First-principles data

monoclinic BaCuScSe3 (P21/m) / PBEsol / ⟨dNN⟩ (Sc site, 6-fold coordination) 2.706 Å